Calculated properties

r2SCAN+rVV10 gives Ni4Al (I4/m) an electronic density of states near the Fermi level (within about 0.2 eV) of 1.348 states/eV per atom.

vdW-DF2 predicts that the (110) surface of rutile VO2 (P42/mnm) (12.8 Å film) has an electronic density of states near the Fermi level (within about 0.2 eV) of 0.339 states/eV per atom, a DOS spin polarization near E_F of 99.81 % and a max. atomic spin moment m_s of 1.227 μB.

PBEsol gives the (001) surface of CaLa2Ni4Ga2 (C2/m) (8.0 Å film) an electronic density of states near the Fermi level (within about 0.2 eV) of 0.644 states/eV per atom.

r2SCAN predicts that the (101) facet of Zr4NiBi2 (I4/mcm) (11.5 Å slab) has an electronic density of states near the Fermi level (within about 0.2 eV) of 0.882 states/eV per atom.

r2SCAN predicts that In2Sn5 (Immm) has an electronic density of states near the Fermi level (within about 0.2 eV) of 0.451 states/eV per atom.

HSE06 gives the (101) surface of Mg4ZnIn5 (P4/mmm) (12.6 Å film) (remark: doubtful) an electronic density of states near the Fermi level (within about 0.2 eV) of 0.346 states/eV per atom.

vdW-DF-cx predicts that the (110) facet of Ir2Ni (I4/mmm) (9.5 Å slab) has an electronic density of states near the Fermi level (within about 0.2 eV) of 1.294 states/eV per atom.

PBEsol predicts that the (110) facet of NbW5Mo4 (P4/mmm) (6.7 Å slab) has an electronic density of states near the Fermi level (within about 0.2 eV) of 0.993 states/eV per atom.